Calculated properties

Task: estimate the ωB97M-V//ωB97X-D3(BJ) result for gaseous MnCp(CO)2(OH2) (name: aquadicarbonyl(cyclopentadienyl)manganese) (remark: not checked against measurements; the double hybrid and the other functionals disagree).
Answer: adiabatic ionization potential 6.11 eV and adiabatic EA (anion relaxes to weakly associated fragments) 1.06 eV

Q: What does r²SCAN-D4//ωB97X-D3(BJ) give for gaseous NMe2 (name: dimethylaminyl radical) (remark: not checked against measurements)?
A: The adiabatic IP (cation undergoes rearrangement) is 5.99 eV.